Computed values

When Nb substituting for Ti in Hf3TiS5Se3 (P3m1) (1 in 4) is calculated with PBE+D3(BJ), the cell length a is 3.593 Å, the lattice parameter c is 23.40 Å, the average nearest-neighbor distance at the 6-coordinate dopant site is 2.552 Å and the volume change per atom is -0.068 %.
We ran PBE+D3(BJ) on the point defect Se_Br (next to 2 Hg) in ordered Cd0.5Hg0.5Br2 (P-4m2, no. 115) (biaxial ε_∥ = +0.75% on (001), doping level 1/16) and found that its cell length a is 4.205 Å, its lattice parameter c is 11.13 Å, its average nearest-neighbor distance at the 2-coordinate dopant site is 2.562 Å and its volume change per atom is -1.176 %.